boron carbide (B4C) (space group Cm, No. 8), (010) surface plane by DFT-r2SCAN → IP 5.53 eV
cobalt manganese oxide Co2Mn3O8 (space group Pmn21, No. 31), (010) surface plane by DFT-r2SCAN → IP 6.09 eV
brannerite-type ZnV2O6 (space group C2/m), (201) surface by DFT-r2SCAN → IP 8.51 eV
(110)-oriented zinc-blende magnesium sulfide surface by r²SCAN+rVV10 → IP 6.62 eV
(010)-oriented wurtz-stannite Li2CdSnS4 surface by r²SCAN+rVV10 → IP 6.34 eV
(112)-oriented In2GeS surface (space group P-4m2, No. 115) by r²SCAN+rVV10 → IP 5.00 eV
(001)-oriented KSc(SO4)2 surface (space group C2/m, No. 12) by r²SCAN+rVV10 → IP 5.87 eV
magnesium zinc oxide MgZnO2 (space group Pna21, No. 33), (120) surface plane by DFT-r2SCAN → IP 5.73 eV
(111)-oriented Ca6Sn2NF surface (space group Fm-3m, No. 225) by DFT-r2SCAN → IP 3.38 eV
(101)-oriented Cd2SiS4 surface (space group I-42m, No. 121) by r²SCAN+rVV10 → IP 6.60 eV
(001)-oriented In3AsSe6 surface (space group P-1, No. 2) by r²SCAN+rVV10 → IP 5.82 eV
(100)-oriented Na2EuGeS4 surface (space group I-42m, No. 121) by DFT-r2SCAN → IP 4.04 eV
praseodymium yttrium sulfide PrY3S6 (space group P21/m, No. 11), (30-1) surface plane by r²SCAN+rVV10 (remark: 4f levels left out) → IP 6.29 eV
(001)-oriented AgAl3As2Te2 surface (space group P-4m2, No. 115) by r²SCAN+rVV10 → IP 4.66 eV
(11-1)-oriented LaCO surface (space group C2/m, No. 12) by r²SCAN+rVV10 → IP 5.57 eV
(0001)-oriented CdSb2O6 surface (space group P-31m, No. 162) by r²SCAN+rVV10 → IP 7.38 eV
barium bismuth oxide Ba5Bi2O2 (space group Ima2, No. 46), (100) surface plane by DFT-r2SCAN → IP 1.89 eV
aluminum molybdenum oxide AlMoO3 (space group C2/c, No. 15), (110) surface plane by r²SCAN+U → IP 5.09 eV
(010)-oriented InGaSeS2 surface (space group Cmc21, No. 36) by DFT-r2SCAN → IP 6.78 eV
Ta2Pt3Se8 (space group Pbam), (110) surface by DFT-r2SCAN → IP 5.21 eV
(101)-oriented ZrGe2O6 surface (space group P42/mnm, No. 136) by r²SCAN+rVV10 → IP 7.84 eV
(100)-oriented IrSbSe4 surface (space group C2/m, No. 12) by r²SCAN+rVV10 → IP 5.61 eV
(110)-oriented zinc-blende ZnPo surface by r²SCAN+rVV10 → IP 4.88 eV
CdGe2O5 (space group P-1), (110) surface by r²SCAN+rVV10 → IP 7.30 eV